DFT results

## HfSiO4 (I41/amd), F on O's site next to a vacancy of O, charge -2, spin 1/2, about Cs symmetry, nucleus: F with 2 Hf at 2.06 to 2.23 Å, part of the defect, 4.36 Å from the atom with the most spin
PBEsol on HSE06 geometries results
spin density integrated over the atom's Voronoi cell: 0.002 electrons

## vitreous GeSe2, reaction Se-Se + CH3OH → Se-OCH3 + H-Se of one molecule with one Se-Se bond, d(Se–Se) = 2.35 Å for a single typical bond, attacked Se: 1 Se, 1 Ge, leaving Se: 1 Se, 1 Ge, 97° to the bond
r²SCAN on r²SCAN+rVV10 geometries results
remark: the same calculation in r2SCAN+rVV10 missed its lab check on reaction energies; a learned potential made the glass; includes a lasting rearrangement of the glass
energy change on reaction, starting from the free gas and the gas-free glass (negative when favoured): 1.60 eV

## In at the coherent interface of Cu(111) with two sheets of h-BN, one solute atom per 0.66 nm², matched at 1:1 surface cells, rotated by 0°, BN strained by 0.7% and 0.7%
r²SCAN+rVV10 results
remark: the same calculation in r2SCAN missed its lab check; an idealized interface, with no sites tried inside the BN; includes a transfer of charge that parted faces wouldn't have
effect of solute on work of separation, per solute atom, Rice-Wang (positive = cohesion-enhancing, negative = embrittling), BN-side fracture surface carrying the solute: 2.75 eV
areal change in work of separation caused by the solute (negative if embrittling), solute on the BN fracture surface: 0.67 J m⁻²

## amorphous 10:1:1 indium-gallium-zinc oxide, O atom (bonded to 3 In and 1 Zn; 3.62 Å from the defect) at an O vacancy (charge +2; the missing O was bonded to 4 In; nearest metals In at 2.0 Å, In at 2.2 Å, In at 2.3 Å, In at 2.3 Å and Ga at 3.4 Å)
LAK on r²SCAN geometries results
remark: such values missed their lab check; a learned potential made the glass; the sign means little, as η is near 1
C_Q (e²qQ/h) of ¹⁷O: 2.56 MHz

## MeOH adsorbed on chlorinated α-Al2O3(0001), with 5.1 terminal Cl and 5.1 bridging OH per nm², coverage 0.73 per nm², intact
r²SCAN+rVV10 results
shortest interfacial O-Al bond, adsorbate O to substrate Al: 2.12 Å
shortest H-bond distance r(H···O), surface-donated: 1.58 Å
largest Δr(C–O) upon adsorption: 0.050 Å
largest Δr(O–H) upon adsorption: 0.016 Å
largest Δr(C–H) upon adsorption: -0.010 Å

## ZrO2 in the tetragonal P42/nmc phase with 6.25% strontium and 12.5% niobium substitution on the cation sublattice, unstressed, disorder represented by a single Zr26Nb4Sr2O64 quasirandom cell
PBEsol results
remark: the same calculation in r2SCAN+rVV10 missed its lab check; the tetragonal cell is distorted, and is tetragonal only on average
energy relative to the polar orthorhombic Pca2_1 phase: 5.9 meV per formula unit

## diamond cubic Si (Fd-3m), Au on Si's site next to interstitial vanadium (V, which isn't a vacancy), charge +1, spin 1/2, about C2v symmetry
PBEsol on HSE06 geometries results
remark: the ground state is unsure; may be spin-contaminated
total net spin on gold atoms: -0.11 electrons
total net spin on silicon atoms: -0.01 electrons
total net spin on vanadium atoms: 1.12 electrons

## amorphous In-Zn oxide (In:Zn = 1:2), O atom (bonded to 2 In and 2 Zn at 1.92 to 2.40 Å), defect-free, quenched sample 4
HSE06 on r²SCAN geometries results
remark: such values missed their lab check; a learned potential made the glass
C_Q (e²qQ/h) of ¹⁷O: -2.27 MHz